Task: estimate the PBEsol result for LaYO₃ [No. 187] (+1.6% biaxial strain in the (0001) plane).
Answer: calculated Eg^dir 2.065 eV

Q: What does HSE06 give for Pb₂HgS₂Cl₂ [No. 12] (+1% biaxial strain in the (001) plane)?
A: The calculated Eg^dir is 3.253 eV, the E_strain is 0.800 meV atom⁻¹ and the ⟨σ∥⟩ (tension positive) is 0.483 GPa.

Task: estimate the HSE06 result for RuAsSe [No. 4].
Answer: distance from selenium to the closest atom in its first coordination shell 2.400 Å and maximum distance from Se to its first-shell neighbors 2.534 Å

Task: estimate the WC result for Cd₃GeS₃Te [No. 38] (on the lattice of Cd3SnS3Te).
Answer: density of electronic states g(E) within roughly 0.2 eV on either side of the Fermi level 0.086 states/eV per atom